DFT results

r2SCAN gives monoclinic Zr2Cr3Si5 (space group C2/c) a net spin moment of 0.00 μ_B/atom.

r2SCAN+rVV10 gives tetragonal Mg4SnO5 (space group I4/mmm) a net spin moment of 0.00 μ_B/atom.